According to HSE06 on r²SCAN geometries, a Ga atom (bonded to 4 O; 3.91 Å from the defect) at an O vacancy holding one H (charge -1; as H on metal; the missing O was bonded to 2 In, 1 Ga and 1 Zn; nearest metals Ga at 1.8 Å, Zn at 1.9 Å, In at 2.3 Å, In at 3.5 Å and In at 3.6 Å) in a-InGaZnO4 (cooling rate 270 K/ps) (remark: such values missed their lab check; a learned potential made the glass; metals trap two of the electrons, and in HSE06 such forms are almost never as stable as charge +1; includes a lasting rearrangement of the glass) has a nuclear quadrupole coupling constant C_Q of ⁷¹Ga of 18.5 MHz.